## SrEuO2 [R-3m]
r²SCAN results
bulk modulus B: 98 GPa

## Er$_4$Pd$_3$Cu [Pmm2]
r²SCAN results
bulk modulus B: 90 GPa

## Ge$_2$SiSe$_6$ [I$\bar{4}$2d]
r2SCAN+rVV10 results
bulk modulus B: 25 GPa

## MnZnSb [P21/m]
r²SCAN results
bulk modulus B: 58 GPa

## ZrTe [P-6m2]
r2SCAN+rVV10 results
bulk modulus B: 104 GPa

## UZrC$_2$ [R$\bar{3}$m]
PBEsol results
bulk modulus B: 215 GPa

## ScNiGa [Pnma]
r²SCAN results
bulk modulus B: 118 GPa

## Sr2As [I4/mmm]
r2SCAN+rVV10 results
bulk modulus B: 35 GPa